SiH2(NEt2)2 adsorbed on TiN(111), with a full layer of O in the places of the next N (coverage 0.68 per nm², intact) was studied in rev-vdW-DF2 (remark: an idealized termination; at best metastable, as a reacted form is lower in r2SCAN+rVV10; a bond of the surface opens), where its shortest bond from adsorbate N to surface Ti equals 2.14 Å.